Calculated properties

cubic magnesium ruthenium antimonide (MgRu$_{2}$Sb) [Fm-3m, no. 225]
functional: DFT-r2SCAN
average QTAIM charge of Mg: 1.61 e
average QTAIM charge of Ru: -0.93 e
average QTAIM charge of Sb: 0.24 e

tetragonal barium plutonium sulfide (Ba$_{2}$PuS$_{6}$) [P4$_{2}$/nmc, no. 137]
functional: r²SCAN+rVV10
average QTAIM charge of Ba: 1.50 e
average QTAIM charge of Pu: 1.94 e
average QTAIM charge of S: -0.82 e

orthorhombic hafnium niobium carbide (Hf$_{3}$NbC$_{4}$) [Cmmm, no. 65]
functional: DFT-r2SCAN
average QTAIM charge of Hf: 2.05 e
average QTAIM charge of Nb: 1.91 e
average QTAIM charge of C: -2.02 e

TlAt5 [Cm]
functional: r²SCAN+rVV10
average QTAIM charge of Tl: 0.52 e
average QTAIM charge of At: -0.10 e

tetragonal Cu-Zn-Ga compound CuZnGa$_{4}$ [I4/mcm, no. 140]
functional: DFT-r2SCAN
average QTAIM charge of Cu: -0.41 e
average QTAIM charge of Zn: 0.09 e
average QTAIM charge of Ga: 0.08 e

triclinic Mn(C$_{3}$H$_{6}$O)$_{2}$(SCN)$_{2}$ [P-1, no. 2]
functional: r²SCAN+rVV10
average QTAIM charge of N: -1.46 e
average QTAIM charge of H: 0.07 e
average QTAIM charge of Mn: 1.53 e
average QTAIM charge of C: 0.34 e
average QTAIM charge of O: -1.25 e
average QTAIM charge of S: 0.16 e

rhombohedral copper nickel selenide (CuNi$_{3}$Se$_{6}$) [R3, no. 146]
functional: DFT-r2SCAN
average QTAIM charge of Cu: 0.53 e
average QTAIM charge of Ni: 0.49 e
average QTAIM charge of Se: -0.34 e

triclinic C$_{4}$H$_{8}$Li$_{2}$N$_{8}$O$_{10}$ [P-1, no. 2]
functional: r²SCAN+rVV10
average QTAIM charge of Li: 0.91 e
average QTAIM charge of C: 0.88 e
average QTAIM charge of O: -0.80 e
average QTAIM charge of N: -0.29 e
average QTAIM charge of H: 0.62 e

Y3SnTe2 [Immm]
functional: r²SCAN+rVV10
average QTAIM charge of Y: 1.68 e
average QTAIM charge of Sn: -2.03 e
average QTAIM charge of Te: -1.50 e

orthorhombic yttrium iron gallium carbide (YFe$_{2}$GaC) [Cmcm, no. 63]
functional: DFT-r2SCAN
average QTAIM charge of Y: 1.82 e
average QTAIM charge of Fe: 0.13 e
average QTAIM charge of Ga: -0.52 e
average QTAIM charge of C: -1.57 e

monoclinic Mg-Ag-Zn compound MgAg$_{2}$Zn$_{2}$ [C2/m, no. 12]
functional: DFT-r2SCAN
average QTAIM charge of Mg: 1.58 e
average QTAIM charge of Ag: -0.67 e
average QTAIM charge of Zn: -0.11 e

triclinic NiSe$_{4}$S$_{2}$Br$_{2}$ [P-1, no. 2]
functional: r²SCAN+rVV10
average QTAIM charge of Ni: 0.56 e
average QTAIM charge of Se: 0.18 e
average QTAIM charge of S: -0.21 e
average QTAIM charge of Br: -0.44 e

triclinic Hg(CF$_{3}$SO$_{3}$)$_{2}$·2H$_{2}$O [P-1, no. 2]
functional: r²SCAN+rVV10
average QTAIM charge of Hg: 1.27 e
average QTAIM charge of H: 0.66 e
average QTAIM charge of C: 1.88 e
average QTAIM charge of S: 3.45 e
average QTAIM charge of O: -1.32 e
average QTAIM charge of F: -0.66 e

trigonal CeGdO$_{2}$S [P3m1, no. 156]
functional: DFT-r2SCAN
average QTAIM charge of Ce: 2.03 e
average QTAIM charge of Gd: 2.07 e
average QTAIM charge of O: -1.37 e
average QTAIM charge of S: -1.36 e

tetragonal Ag$_{2}$AuAsS$_{4}$ [I-4, no. 82]
functional: DFT-r2SCAN
average QTAIM charge of Ag: 0.47 e
average QTAIM charge of Au: 0.23 e
average QTAIM charge of As: 1.11 e
average QTAIM charge of S: -0.57 e

monoclinic cesium gold antimonide (Cs$_{4}$AuSb) [C2/c, no. 15]
functional: DFT-r2SCAN
average QTAIM charge of Cs: 0.67 e
average QTAIM charge of Au: -0.81 e
average QTAIM charge of Sb: -1.87 e

La12Ga9Ge11 [Amm2]
functional: DFT-r2SCAN
average QTAIM charge of La: 1.38 e
average QTAIM charge of Ga: -0.59 e
average QTAIM charge of Ge: -1.02 e

Ti3TlC [Pm-3m]
functional: DFT-r2SCAN
average QTAIM charge of Ti: 1.34 e
average QTAIM charge of Tl: -1.70 e
average QTAIM charge of C: -2.32 e

trigonal lithium erbium antimonide (Li$_{3}$ErSb$_{2}$) [P-3m1, no. 164]
functional: DFT-r2SCAN
average QTAIM charge of Li: 0.86 e
average QTAIM charge of Er: 1.68 e
average QTAIM charge of Sb: -2.13 e

monoclinic calcium plutonium zirconium nitride (Ca$_{2}$PuZrN$_{4}$) [P2/m, no. 10]
functional: DFT-r2SCAN
average QTAIM charge of Ca: 1.44 e
average QTAIM charge of Pu: 1.98 e
average QTAIM charge of Zr: 2.29 e
average QTAIM charge of N: -1.79 e

Ca2Cu2Ge [C2/c]
functional: DFT-r2SCAN
average QTAIM charge of Ca: 1.32 e
average QTAIM charge of Cu: -0.69 e
average QTAIM charge of Ge: -1.26 e

monoclinic barium palladium phosphide (BaPd$_{3}$P$_{2}$) [C2/m, no. 12]
functional: DFT-r2SCAN
average QTAIM charge of Ba: 1.26 e
average QTAIM charge of Pd: -0.14 e
average QTAIM charge of P: -0.42 e

monoclinic C$_{24}$H$_{26}$Cl$_{14}$N$_{4}$Si [C2/m, no. 12]
functional: r²SCAN+rVV10
average QTAIM charge of N: -1.51 e
average QTAIM charge of H: 0.07 e
average QTAIM charge of Si: 3.03 e
average QTAIM charge of C: 0.21 e
average QTAIM charge of Cl: -0.28 e

monoclinic zinc tungsten oxide (ZnWO$_{4}$) [P2$_{1}$/c, no. 14]
functional: DFT-r2SCAN
average QTAIM charge of Zn: 1.44 e
average QTAIM charge of W: 3.17 e
average QTAIM charge of O: -1.15 e

monoclinic CH$_{4}$FMgNa$_{3}$O$_{7}$P$_{2}$ [P2$_{1}$/m, no. 11]
functional: r²SCAN+rVV10
average QTAIM charge of Na: 0.89 e
average QTAIM charge of Mg: 1.78 e
average QTAIM charge of H: 0.33 e
average QTAIM charge of C: -1.31 e
average QTAIM charge of P: 3.68 e
average QTAIM charge of O: -1.56 e

Ba4CaSn3O12 [Im-3m]
functional: DFT-r2SCAN
average QTAIM charge of Ba: 1.60 e
average QTAIM charge of Ca: 1.56 e
average QTAIM charge of Sn: 2.55 e
average QTAIM charge of O: -1.30 e

monoclinic Ba-Pd-Pt-Au compound Ba$_{8}$PdPtAu$_{2}$ [P2/m, no. 10]
functional: DFT-r2SCAN
average QTAIM charge of Ba: 0.93 e
average QTAIM charge of Pd: -1.82 e
average QTAIM charge of Pt: -1.99 e
average QTAIM charge of Au: -1.80 e

trigonal RbCr(SO$_{4}$)$_{2}$ [P-3, no. 147]
functional: r²SCAN+U
average QTAIM charge of Rb: 0.92 e
average QTAIM charge of Cr: 2.02 e
average QTAIM charge of S: 4.11 e
average QTAIM charge of O: -1.39 e

Ag3UCl2F6 [C2/m, No. 12]
functional: r²SCAN+U
average QTAIM charge of Ag: 0.69 e
average QTAIM charge of U: 3.14 e
average QTAIM charge of Cl: -0.55 e
average QTAIM charge of F: -0.68 e

cubic Mg-Hf-Pd-Pt compound MgHfPdPt [F-43m, no. 216]
functional: DFT-r2SCAN
average QTAIM charge of Mg: 1.60 e
average QTAIM charge of Hf: 1.81 e
average QTAIM charge of Pd: -1.30 e
average QTAIM charge of Pt: -2.11 e

monoclinic HoWO$_{4}$Cl [C2/m, no. 12]
functional: DFT-r2SCAN
average QTAIM charge of Ho: 2.28 e
average QTAIM charge of W: 3.00 e
average QTAIM charge of O: -1.13 e
average QTAIM charge of Cl: -0.74 e

orthorhombic Na$_{2}$(IO$_{3}$)(OH) [Pmn2$_{1}$, no. 31]
functional: DFT-r2SCAN
average QTAIM charge of Na: 0.88 e
average QTAIM charge of H: 0.53 e
average QTAIM charge of I: 2.63 e
average QTAIM charge of O: -1.23 e